DFT results

Compound & Space group & Theory & Volume [Å³/atom] \\
\hline
Au1 Pd1 Sn8 & C222, orthorhombic & PBEsol & 24 \\
Al1 Cu2 In1 O4 & C2/m, monoclinic & PBE+U & 12 \\